DFT results

The etch step (*O)2(*S)SiF + HF(g) + HF(g) → (*O)(*S)SiF2 + *OH + HF(g) (HF breaking the Si-O back bond, with a second HF as the proton's relay; S in place of one of the site's O neighbours) on α-cristobalite SiO2(101) with 4.9 Q3 silanols per nm² (in-plane supercell area: 1.63 nm2) was studied in ωB97M-V//r²SCAN+rVV10 (remark: not checked against measurements), where its total adsorption energy of both molecules before reaction, negative if bound equals -1.19 eV, its ΔEr from isolated reactants to desorbed products equals 0.15 eV, its reaction energy from the separated reactants to the separated products, at the best site found equals -0.29 eV and its energy change from the separated reactants to the products as adsorbed, desorption not included equals -0.41 eV.